Computed values

Formula, Space group, Case, Method, Energy cost of the most favourable interchange of one boron atom and one nitrogen atom [eV]
orthorhombic Nb₂BN, Cmcm, elements: B and N, r2SCAN, 2.89